DFT results

At the r²SCAN with a full core hole level, an O atom (of a hydroxyl; neighbours Ga at 1.86 Å (which has 4 O), Ga at 1.93 Å (4 O); H at 0.997 Å; 1.0 Å from the defect) at interstitial H (charge +1; as a hydroxyl; nearest metals Ga at 2.4 Å, Ga at 2.5 Å, Zn at 2.9 Å, Zn at 3.1 Å and Ga at 3.2 Å) in a-InGaZnO4 at a low density of 5.24 g/cm³ (1 eV broadening, energy scale calibrated to ZnO's measured peak) (remark: not checked against measurements; a learned potential made the glass) shows an O K-edge XANES peak height (absolute cross section, peak 1 of 2) of 1.59 Mb and an O K-edge XAS peak cross-section (peak 2 of 2) of 0.49 Mb.